First-principles data

[LAK on r2SCAN geometries] a-InGaZnO (In:Ga:Zn = 1:3:2), Ga atom (bonded to 4 O; 3.44 Å from the defect) at an O vacancy holding two H (charge +2; as one H on metal and a hydroxyl; the missing O was bonded to 2 Ga and 2 Zn; nearest metals Zn at 1.5 Å, Ga at 1.9 Å, Zn at 2.2 Å, Ga at 2.3 Å and Ga at 3.3 Å) (remark: such values missed their lab check; a learned potential made the glass): ⁷¹Ga NMR quadrupolar coupling parameter C_Q = -12.8 MHz
[r2SCAN] amorphous Ga-Zn mixed oxide with a molar Ga-to-Zn ratio of 2:1, Ga atom (neighbours O at 1.84, 1.86 and 1.89 Å; H at 1.56 Å; nearest metal Ga at 2.78 Å; 1.56 Å from the defect) at an O vacancy holding one H (charge -1; as H on metal; the missing O was bonded to 3 Ga; nearest metals Ga at 1.2 Å, Ga at 1.8 Å, Ga at 2.8 Å, Ga at 2.9 Å and Zn at 3.5 Å) (remark: such values missed their lab check; a learned potential made the glass; metals trap two of the electrons): ⁷¹Ga NMR quadrupolar coupling parameter C_Q = 25.0 MHz, quadrupolar asymmetry = 0.63
[HSE06 on r2SCAN geometries] amorphous Ga-Zn oxide (Ga:Zn = 1:1), Ga atom (bonded to 4 O; 3.02 Å from the defect) at interstitial H (charge +1; as a hydroxyl; nearest metals Zn at 2.4 Å, Zn at 2.4 Å, Zn at 2.4 Å, Zn at 2.7 Å and Ga at 2.7 Å) (remark: such values missed their lab check; a learned potential made the glass): ⁷¹Ga NMR quadrupolar coupling parameter C_Q = -16.7 MHz
[r2SCAN] amorphous Ga-Zn oxide (Ga:Zn = 5:1), Ga atom (bonded to 4 O; 3.57 Å from the defect) at an O vacancy holding one H (charge +1; as H on metal; the missing O was bonded to 3 Ga and 1 Zn; nearest metals Ga at 1.7 Å, Ga at 2.1 Å, Ga at 2.3 Å, Zn at 2.8 Å and Ga at 3.5 Å) (remark: such values missed their lab check; a learned potential made the glass): ⁷¹Ga NMR quadrupolar coupling parameter C_Q = -14.0 MHz, quadrupolar asymmetry = 0.59